Crystal  Space group  Theory  Softest optical mode frequency at q = 0 (negative if unstable) [cm⁻¹]
ordered Sn₀.₅Si₂.₅N₄  Pm  GFN1-xTB (tight binding)  94.14